We ran N12 on an antimony-for-arsenic substitution in Ni$_{5}$As (C2/m) (1 in 6) (remark: doubtful: it includes the strain energy of another functional's geometry) and found that its substitutional energy is 0.54 eV.